Calculated properties

## YScGa₆Al₄N₁₂ [C2]
HSE06 hybrid DFT results
remark: doubtful: it includes the strain energy of another functional's geometry
excess enthalpy over a mechanical mixture of C222 YGa₃Al₂N₆ and C222 ScGa₃Al₂N₆: 2.188 meV/atom